compound; system; method; remark; ionization energy from the bulk VBM averaged over both surfaces [eV]
a free-standing (100) film of 6 cation layers cut from monoclinic (P21/c) HfO2; with 1 × (O replaced by 2 F) on each face per 27 Å² cell; one-shot HSE06 on r²SCAN+rVV10 orbitals and geometries; "this method missed its lab check; the k-mesh can miss a band edge"; 9.84